a-InGaZnO₄, O atom (bonded to 1 In and 3 Zn; 2.48 Å from the defect) at an O vacancy (charge +2; the missing O was bonded to 1 In and 3 Zn; nearest metals Zn at 2.0 Å, In at 2.2 Å, Zn at 2.4 Å, Zn at 2.7 Å and Zn at 3.3 Å)
functional: HSE06 on r²SCAN geometries
remark: such values missed their lab check; a learned potential made the glass; includes a lasting rearrangement of the glass
C_Q(¹⁷O): -2.61 MHz